DFT results

compound  space group  system  method  remark  specific surface energy [J m⁻²]
Fe5CoB2  Pmn21  (101) slab  r²SCAN  -  2.51
Zn3Sn2P4Te  Cmc21  (170) surface  r2SCAN+rVV10  -  0.74
Sn2SbAs3  I4/mmm  (103) surface  r2SCAN+rVV10  -  0.51
GeBr2  R-3m  (10-17) slab  r2SCAN+D4  perhaps lowered by a distortion  0.07
FeCo4Ni2CuB4  Pm  (10-3) slab  r²SCAN  -  2.66
MgPdO3  C2/m  (001) slab  r2SCAN+rVV10  -  1.18
Ba4GaAl5MoO16  I-4m2  (101) surface  GGA-PBEsol  may be polar  1.04
Y4C5  Pbam  (100) slab  r²SCAN  -  1.39